At the r2SCAN level, a Sc_Si center in AlBC38N2Si38 (space group Pm) shows a total Huang-Rhys (HR) factor of the defect centre of 1.9 and a width of the acceptor-related luminescence band at room temperature of 0.40 eV.
At the the study of a defect (r2SCAN, along one configuration coordinate) level, Ge on As's site in Cs2Th(AsO4)2 (space group I41/amd) shows a total Huang-Rhys (HR) factor of the defect centre of 30.4.